First-principles data

Au5Rh3 in I-4m2, No. 119 by RPA@r²SCAN (remark: doubtful: it includes the strain energy of another functional's geometry) => formation enthalpy 0.17 eV per atom
Hf2PtRe in P4/mmm, No. 123 by PET-OMAD-S (machine-learned potential) => cell volume per atom 17.4 Å³ per atom
MgS4Se2Zn5 in P3m1, No. 156, at a pressure of 2 GPa by HSE06 => average electron effective mass 0.19 mₑ
PbRb2Te2 in Ibam, No. 72 by HSE06 => calculated band gap 1.92 eV
AgCdCO3H in P-6m2, No. 187 by GGA-PBEsol (remark: doubtful) => mh* (harmonic average over directions) 2.901 mₑ
Ba2CoCuN2 in Pmmm by r²SCAN => net magnetization 0.01 μ_B/atom
CaO8Pd4 in R-3m, No. 166 by PET-OMat-S (machine-learned potential) => second-order elastic constant C44 25.29 GPa, Poisson's ratio (Hill) 0.315, polycrystalline longitudinal elastic wave velocity vl 4.881 km/s, transverse acoustic velocity vT in polycrystalline form 2.536 km/s, Debye temperature ΘD from the average sound velocity 346.2 K
Zr2Ti2BiSb in I4mm by r²SCAN => D(E) averaged from about 0.2 eV below to about 0.2 eV above EF 0.622 states/eV per atom, Voigt–Reuss–Hill shear modulus 38.40 GPa, Hill-averaged Young's modulus 103.8 GPa, second-order elastic constant C11 156.8 GPa, second-order elastic constant C12 95.31 GPa, second-order elastic constant C13 89.00 GPa